According to r²SCAN, Ru₃Sn₇ (Im3̄m) has a plasma frequency of 2.80 eV, a rms Fermi velocity of 3.78 ×10⁵ m/s and a resistivity times mean free path of 26.1 ×10⁻¹⁶ Ω m².
At the r²SCAN level, Pu(TeO₃)₂ (P2₁/c) shows a net moment of 0.4 μB per atom.
At the r²SCAN level, Zr₂NiN (Cmcm) shows a quadrupole coupling size (N) of 1.09 MHz and a highest NQR line (N) of 0.847 MHz.
According to r²SCAN, RhIr2B2 (P21/m) has a reflectance (450 nm) of 49 %, a reflectance (550 nm) of 49 %, a reflectance (633 nm) of 53 % and a reflectance (650 nm) of 53 %.
According to r²SCAN+rVV10, Cs2RbOCl (Cmcm) has a quadrupole coupling size (Rb) of 42.0 MHz, a highest NQR line (Rb) of 22.4 MHz, a field gradient Vzz (O) of 1.81 ×10²¹ V/m², a field gradient's asymmetry (O) of 0.20, a quadrupole coupling size (O) of 1.12 MHz and a highest NQR line (O) of 0.334 MHz.
At the r²SCAN level, Ti8Sb (I4/mmm) shows a resistivity times mean free path along worst axis of 16.5 ×10⁻¹⁶ Ω m².
At the r²SCAN+rVV10 level, YbSe₄Br₆ (P1̄) shows a mean Bader charge (Yb) of 1.86 e, a mean Bader charge (Se) of 0.31 e and a mean Bader charge (Br) of -0.52 e.
At the r²SCAN+rVV10 level, CsCeTiS₄ (P2₁/m) shows a site moments (Ce) of 0.97 μB.
According to r²SCAN, Ni₄PdAu (F4̄3m) has a calculated band gap of 0.0 eV.
According to r²SCAN, Ba₁₇Sr₁₂ (R3m) has an elastic constant (C11) of 15.7 GPa, an elastic constant (C12) of 6.1 GPa, an elastic constant (C13) of 7.1 GPa, an elastic constant (C33) of 13.0 GPa, an elastic constant (C44) of 4.6 GPa and an elastic constant (C14) of -1.5 GPa.
At the r²SCAN+rVV10 level, CsK₂I₃ (Immm) shows an electron mass (along a) of 0.35 m_e, an electron mass (along b) of 0.36 m_e and an electron mass (along c) of 0.36 m_e.
According to r²SCAN, Y2Pd3PtAl4 (P-4m2) has an elastic constant (C11) of 139 GPa, an elastic constant (C12) of 95.2 GPa, an elastic constant (C13) of 116 GPa, an elastic constant (C33) of 145 GPa, an elastic constant (C44) of 41.0 GPa and an elastic constant (C66) of 15.1 GPa.
According to r²SCAN, TiNi₉Al₂ (P4/mmm) has an absorption of a small sphere in water (400 to 700 nm) of 12 μm²/μm³ and an absorption of a small sphere in water (700 to 1350 nm) of 2.4 μm²/μm³.
According to r²SCAN, Ca₃PtGa₃Sn₂ (P6̄2m) has a colour CIELAB (L*) of 81, a colour CIELAB (a*) of -5, a colour CIELAB (b*) of 6 and a colour CIELAB (C*) of 8.
At the r²SCAN level, CaYPdZn (Amm2) shows an elastic constant (C11) of 88.7 GPa, an elastic constant (C12) of 53.6 GPa, an elastic constant (C13) of 52.8 GPa, an elastic constant (C22) of 70.9 GPa, an elastic constant (C23) of 40.9 GPa and an elastic constant (C33) of 72.0 GPa.
At the r²SCAN+U level, Fr₂LiCoF₆ (C2/m) shows a mean Bader charge (Fr) of 0.94 e, a mean Bader charge (Li) of 0.92 e, a mean Bader charge (Co) of 1.97 e and a mean Bader charge (F) of -0.80 e.